Compound & System & Theory & Remark & ¹⁷O C_Q [MHz] & EFG asymmetry parameter η \\
\hline
a-InGaZnO$_4$ model prepared by cooling at 270 K/ps & O atom (bonded to 2 In and 1 Ga; 2.79 Å from the defect) at interstitial H (charge -1; as a hydroxyl; nearest metals Zn at 2.6 Å, Zn at 2.7 Å, Zn at 2.8 Å, In at 2.9 Å and In at 3.3 Å) & r2SCAN meta-GGA & such values missed their lab check; a learned potential made the glass; metals trap two of the electrons, and in HSE06 such forms are almost never as stable as charge +1; includes a lasting rearrangement of the glass & 5.67 & 0.67 \\
amorphous In-Ga-Zn-O (In:Ga:Zn = 1:3:6) & O atom (bonded to 1 Ga and 3 Zn; 1.57 Å from the defect) at an O vacancy (charge +2; the missing O was bonded to 1 Ga and 3 Zn; nearest metals Zn at 2.1 Å, Ga at 2.3 Å, Zn at 2.5 Å, Zn at 2.6 Å and Zn at 3.1 Å) & r2SCAN meta-GGA & such values missed their lab check; a learned potential made the glass; includes a lasting rearrangement of the glass & 2.93 & 0.17 \\